Simulation summary

| compound | system | theory | remark | result |
|---|---|---|---|---|
| low quartz (silicon dioxide) | B–Li complex (B_Si–Liᵢ), charge 0, atom: B with 4 O at 1.44 to 1.52 Å and 1 Li at 2.42 Å, part of the defect | r²SCAN | - | ground-state q_Bader(B) 2.42 e |
| MgSiO₃ in non-crystalline form | reaction Si-O + H2O → Si-OH + H-O of one molecule with one Si-O bond, at one 1.62 Å bond picked as typical, with the attacked Si bonded to 4 O, and the leaving O to 1 Si and 2 Mg at angles of 98° and 130° to the bond | r2SCAN on r2SCAN+rVV10 geometries | barely checked against measurements; a learned potential made the glass; other bonds change too; probably about 0.2 eV too low, to judge by coupled cluster on molecules; the search is unsure in glasses with a metal; includes the molecule's move from another atom, where it may react more easily; the attacked bond doesn't fully break | energy barrier relative to the most stable pre-reaction complex at the bond 2.77 eV |
| gaseous Rh(SiH3)(CO) | name: carbonyl(silyl)rhodium | ωB97M-V//ωB97X-D3(BJ) | - | Rh 4d weight in the excess-electron MO of the relaxed anion 46 %; Rh 5s weight in the excess-electron MO of the relaxed anion 38 %; Si 3p weight in the excess-electron MO of the relaxed anion 11 %; root-mean-square orbital radius r_rms of the excess electron (relaxed anion) 1.7 Å |
| amorphous ternary oxide containing indium and zinc in a mole ratio of 5 to 1 | O atom (bonded to 4 In; 3.03 Å from the defect) at an O vacancy holding one H (charge +1; as H on metal; the missing O was bonded to 3 In; nearest metals In at 2.1 Å, In at 2.3 Å, In at 2.5 Å, In at 3.1 Å and In at 3.2 Å) | LAK on r2SCAN geometries | such values missed their lab check; a learned potential made the glass | ¹⁷O quadrupolar coupling constant C_Q 1.75 MHz |